DFT results

Compound & Symmetry & Theory & Remark & Ca$_{2}$IrInN–Ca$_{2}$IrGaN mixing energy (P4/mmm endmembers as reference) [meV atom⁻¹] \\
\hline
Ca$_{4}$Ir$_{2}$InGaN$_{2}$ & #139 & DFT-r2SCAN & doubtful: the cell and its end members may not have kept one structure & 2.364 \\